1. amorphous InGaZnO4, O atom (bonded to 2 In, 1 Ga and 1 Zn; 3.80 Å from the defect) at an O vacancy holding one H (charge -1; as H on metal; the missing O was bonded to 1 In and 3 Zn; nearest metals In at 1.4 Å, Zn at 2.2 Å, Zn at 2.4 Å, Zn at 3.0 Å and In at 3.2 Å): HSE06 on r2SCAN geometries (remark: such values missed their lab check; a learned potential made the glass; metals trap two of the electrons, and in HSE06 such forms are almost never as stable as charge +1; includes a lasting rearrangement of the glass) quadrupole coupling C_Q of ¹⁷O 2.46 MHz